First-principles data

crystal; case; functional; remark; result
a free-standing (101) film of 8 cation layers cut from polar orthorhombic (Pca21) Hf0.5Zr0.5O2; polar axis c, Hf and Zr in alternate planes, with 3 × (O replaced by 2 F) on each face per 37 Å² cell; r2SCAN+rVV10; not checked against measurements; "⟨M–O⟩ bond length of 3-coordinated O at the negative polar (P⁻) termination 2.05 Å; mean atoms-in-molecules (AIM) charge per O atom bonded to 3 cations at the negative (P−) polar face -1.28 e"
first intermediate in the aqueous cleavage of the Si-N bond of Si(NH2)2-NH in the ring Si(NH2)2NH(SiH2NH)2 (a cluster model of silicon nitride) by H3PO4; "3 further explicit waters, etchant at 1 mol/L, associative path; at this point: adduct"; B3LYP-D4/C-PCM; -; "silicon–nitrogen separation along the bond to the leaving group 1.787 Å; Si–O distance to the incoming group 1.809 Å; angle between the newly formed bond and the leaving-group bond 93 °"
HfO2, tetragonal, S.G. P42/nmc; on a (101) polar-phase template at 0% epitaxial strain, each phase in its own minimum-energy orientation; r²SCAN; "the same calculation in r2SCAN+rVV10 missed its lab check; functionals disagree widely"; "average clamped static dielectric constant 104.7; clamped static out-of-plane κ for a fourfold axis about 45° to the film normal 86.9; smallest principal value of εr^S (static) 16.6; middle eigenvalue of the static dielectric tensor at fixed strain 140.7; greatest principal value of the static relative permittivity tensor at zero strain change 156.6"
GaF3(01-12) at its sixfold site; reaction Ga(CH3)2* + F* + Al(CH3)3(g) → Ga(CH3)3* + AlF(CH3)2(g) at a top Ga atom (originally bonded to 6 F), 2.01 nm² cell; rev-vdW-DF2//r2SCAN+rVV10; "not checked against measurements; a state may be metastable"; reaction energy of the ligand uptake step -0.50 eV